Simulation summary

Formula, Space group, Theory, Result
Ga2GeSe, I-42d, HSE06 hybrid DFT, HSE06 Fermi surface complexity factor for electrons 0.9; HSE06 electron effective mass along the lightest direction 0.07 m_0; HSE06 electron effective mass along the heaviest direction 0.07 m_0; minimum vertical separation between the two lowest conduction bands near the CBM (HSE06) 0.72 eV; assured Nv*K* for electrons (HSE06) 0.9; assured HSE06 electron DOS effective mass 0.07 m_0
In2SrP2, "P6_3/mmc, hexagonal", HSE06 hybrid DFT, HSE06 Fermi surface complexity factor for electrons 0.9; HSE06 electron effective mass along the lightest direction 0.10 m_0; HSE06 electron effective mass along the heaviest direction 0.13 m_0; minimum vertical separation between the two lowest conduction bands near the CBM (HSE06) 0.73 eV; assured Nv*K* for electrons (HSE06) 0.9; assured HSE06 electron DOS effective mass 0.11 m_0
Zn2SiO4, Pbca, HSE06 hybrid DFT, HSE06 Fermi surface complexity factor for electrons 1; HSE06 electron effective mass along the lightest direction 0.37 m_0; HSE06 electron effective mass along the heaviest direction 0.41 m_0; minimum vertical separation between the two lowest conduction bands near the CBM (HSE06) 1.57 eV; assured Nv*K* for electrons (HSE06) 1; assured HSE06 electron DOS effective mass 0.38 m_0
chalcopyrite ZnGeAs2, I-42d, HSE06 hybrid DFT, HSE06 Fermi surface complexity factor for electrons 0.9; HSE06 electron effective mass along the lightest direction 0.06 m_0; HSE06 electron effective mass along the heaviest direction 0.06 m_0; minimum vertical separation between the two lowest conduction bands near the CBM (HSE06) 0.68 eV; assured Nv*K* for electrons (HSE06) 0.9; assured HSE06 electron DOS effective mass 0.06 m_0
rock-salt MgSe, -, HSE06 hybrid DFT, HSE06 Fermi surface complexity factor for electrons 3.1; HSE06 electron effective mass along the lightest direction 0.29 m_0; HSE06 electron effective mass along the heaviest direction 0.29 m_0; minimum vertical separation between the two lowest conduction bands near the CBM (HSE06) 2.11 eV; assured Nv*K* for electrons (HSE06) 3.1; assured HSE06 electron DOS effective mass 0.62 m_0
Ga2GeO5, "Pnnm, orthorhombic", HSE06 hybrid DFT, HSE06 Fermi surface complexity factor for electrons 1; HSE06 electron effective mass along the lightest direction 0.31 m_0; HSE06 electron effective mass along the heaviest direction 0.34 m_0; minimum vertical separation between the two lowest conduction bands near the CBM (HSE06) 2.75 eV; assured Nv*K* for electrons (HSE06) 1; assured HSE06 electron DOS effective mass 0.32 m_0
beta-GaO2H, -, HSE06 hybrid DFT, "HSE06 Fermi surface complexity factor for electrons 1; HSE06 electron effective mass along the lightest direction 0.30 m_0; HSE06 electron effective mass along the heaviest direction 0.35 m_0; assured Nv*K* for electrons (HSE06) 1; assured HSE06 electron DOS effective mass 0.32 m_0; minimum vertical separation between the two lowest conduction bands near the CBM (HSE06, up to 5 eV) 4.49 eV"
orthorhombic Ba2SiO4, "Pnma, orthorhombic", HSE06 hybrid DFT, HSE06 Fermi surface complexity factor for electrons 1; HSE06 electron effective mass along the lightest direction 0.59 m_0; HSE06 electron effective mass along the heaviest direction 1.01 m_0; minimum vertical separation between the two lowest conduction bands near the CBM (HSE06) 0.09 eV; assured Nv*K* for electrons (HSE06) 1; assured HSE06 electron DOS effective mass 0.73 m_0